First-principles data

crystal  case  theory  remark  result
amorphous SiO$_2$ with 4.1 F atoms/nm²  C atom (bonded to 3 H and Hf) of intact adsorbed Hf(MeCp)2Me(OMe), coverage 0.69 per nm²  PBEsol ΔSCF on r²SCAN+rVV10 geometries  its lab check passed, but had no case like this; one small patch, and a learned potential made the glass; the surface is metastable, as it has a lower form; partly dissociated, with a bond stretched by over 18%  binding energy E$_b$ of the carbon 1s level with respect to the vacuum level of the surface without adsorbates (calibrated to one measured line) 288.61 eV
bare W(110) slab  C atom (bonded to 2 H, C and Zn, and to W of the surface) of intact adsorbed ZnEt2, coverage 0.88 per nm²  RPBE ΔSCF on r²SCAN+rVV10 geometries  its lab check passed, but had no case like this; at best metastable, as a reacted form is lower  C 1s BE (vs. E$_F$, one-point calibration to experiment) 283.80 eV
clean, symmetrically dimerized (2×1) diamond(100) surface  C atom (bonded to 3 H and C; C-C 1.51 Å) of intact adsorbed acetylacetone (enol), coverage 0.99 per nm²  PBEsol ΔSCF on r²SCAN+rVV10 geometries  at best metastable, as a reacted form is lower  binding energy E$_b$ of the carbon 1s level with respect to the vacuum level of the surface without adsorbates (calibrated to one measured line) 289.71 eV; binding energy offset of the carbon 1s photoemission peak from the substrate's own peak -1.35 eV
fluorinated monoclinic HfO2(-111), with 18.3 F per nm²  C atom (bonded to N and 2 C; one of 2 alike) of intact adsorbed benzotriazole, coverage 0.76 per nm²  PBEsol ΔSCF on r²SCAN+rVV10 geometries  its lab check passed, but had no case like this; the surface is metastable, as it has a lower form; a bond of the surface opens  binding energy E$_b$ of the carbon 1s level with respect to the vacuum level of the surface without adsorbates (calibrated to one measured line) 292.75 eV
GaN(10$\bar{1}$0) (clean surface)  C atom (bonded to O, and to N and Ga of the surface) of intact adsorbed CO, coverage 1.01 per nm²  r²SCAN ΔSCF on r²SCAN+rVV10 geometries  its lab check passed, but had no case like this  binding energy E$_b$ of the carbon 1s level with respect to the vacuum level of the surface without adsorbates (calibrated to one measured line) 291.51 eV
clean NiSi(010) (Pnma setting, b the shortest axis)  C atom (bonded to H, O and 2 C; one of 4 alike) of intact adsorbed Ti(OiPr)4, coverage 0.44 per nm²  PBEsol ΔSCF on r²SCAN+rVV10 geometries  its lab check passed, but had no case like this; the thin slab distorts; the surface is metastable, as it has a lower form; partly dissociated, with a bond stretched by over 18%  C 1s BE (vs. E$_F$, one-point calibration to experiment) 286.65 eV
hydroxylated wurtzite ZnO(0001), with 5.6 bridging OH per nm²  C atom (in CH3; bonded to 3 H, and to Zn of the surface) of reacted AlMe3 (split into C2H6Al (on O) and CH3 (on Zn)), coverage 0.92 per nm²  HSE06 ΔSCF on r²SCAN+rVV10 geometries  its lab check passed, but had no case like this; the slab has an unscreened polarization field; the slab's own field lowers the top's lines by roughly 0.2 eV against the substrate's; other products may be lower  binding energy E$_b$ of the carbon 1s level with respect to the vacuum level of the surface without adsorbates (calibrated to one measured line) 286.33 eV
bare Ru(0001) slab  C atom (in CH3; bonded to 3 H, and to 3 Ru of the surface; one of 3 alike) of the adsorbed product of the step AlMe2* → AlMe* + Me* (earlier: AlMe3 monomer dissociates at its bond to Me), coverage 0.99 per nm²  PBEsol ΔSCF on r²SCAN+rVV10 geometries  its lab check passed, but had no case like this; one Me had left the Al atom beforehand, which the equation doesn't show; the product may have lower forms  C 1s BE (vs. E$_F$, one-point calibration to experiment) 284.35 eV